Simulation summary

compound & space group & case & theory & result \\
\hline
Ba2CaPd3Bi4 & P-4m2 & neutral Ba vacancy, 30-atom cell & r2SCAN & near-Fermi-level density of states (DOS, window half-width ≈ 0.4 eV) 0.495 states/eV per atom \\
Ta2NbRu & Fm-3m & (110) surface, 6.8 Å film & r2SCAN & E$_{vac}$ − E$_{F}$ 4.57 eV \\